CoPtNiAl (No. 8) / r2SCAN+rVV10 / near-Fermi-level density of states (DOS, window half-width ≈ 0.4 eV): 0.779 states/eV per atom / spin polarization P close to the Fermi level: -44.59 % / maximum site-projected spin moment: 1.733 μB
Ba2CaIn2Sb4 (No. 12) / HSEsol+SOC / calculated bandgap energy: 0.00 eV
TiVMo6 (P4/mmm) / vdW-DF3-opt1 / near-Fermi-level density of states (DOS, window half-width ≈ 0.4 eV): 0.658 states/eV per atom
In3Al4N7 (No. 44), neutral nitrogen-site vacancy (V_N) (next to 3 Al and 1 In), 28-atom host supercell / DSH / calculated highest occupied to lowest unoccupied eigenvalue gap: 0.000 eV
Y2IrNi3As4 (No. 115), neutral iridium on the nickel site (Ir_Ni) (4-fold site), 30-atom simulation cell, with respect to the elemental phases / DFT-PBEsol / defect formation enthalpy ΔH_f: -0.18 eV
NaAgO (No. 67), neutral interstitial silver (Ag_i), 24-atom host supercell / DFT (r2SCAN) / max. displacement of host atoms: 0.557 Å
Zr4AuGa(101) surface (No. 124), thickness t = 8.4 Å / DFT-PBEsol / near-Fermi-level density of states (DOS, window half-width ≈ 0.2 eV): 1.070 states/eV per atom
CuGePS (R3m), (11-20) surface, 5.6 Å film / SOGGA / near-Fermi-level density of states (DOS, window half-width ≈ 0.2 eV): 0.369 states/eV per atom
Bi2PoSe2 (No. 160) / vdW-DF-C09 / lowest Γ-point phonon frequency excluding acoustic modes (imaginary reported as negative): 40.63 cm-1
La3Al3TlSn2 (Cm) / DFT-PBEsol / ΔH_f: -0.55 eV per atom
Ag2HgGeSe2Te2 (No. 42) / DFT (r2SCAN) / mean atomic volume: 29.4 Å3/atom
tetragonal strontium hafnate, tantalum-on-strontium substitution (Ta_Sr), 1 out of 8 / DFT (r2SCAN) / net spin magnetization integrated over the cell: 3.001 μB / maximum site-projected spin moment: 1.850 μB